DFT results

Formula, Space group, Case, Functional, Result
2H-GaS, -, "sheet, N = 2 layers", PBE0@PBE, CBM depth below vacuum 3.32 eV
Y3Sc3FeSb2, Amm2, -, LAK, D(E) averaged from about 0.4 eV below to about 0.4 eV above EF 0.867 states/eV per atom
rhombohedral Ga2NP (11-20), "R3m, No. 160", 7.0 Å thin film, PBEsol, CBM depth below vacuum 4.30 eV
monoclinic Ni2GeSi (100), "P21, No. 4", 18.2 Å thin film, PBE, work function 4.54 eV